{"formula": "HfTi2N2", "sg": "No. 71", "case": "external pressure of 10 GPa", "xc": "HSE06", "frequency of the lowest Γ-point optical mode (negative values denote imaginary frequencies) [cm⁻¹]": 164.7}
{"formula": "Cu3Au-type Ni3Sn", "case": "+0.8% strain applied along the [001] axis", "xc": "HISS", "frequency of the lowest Γ-point optical mode (negative values denote imaginary frequencies) [cm⁻¹]": 145.1}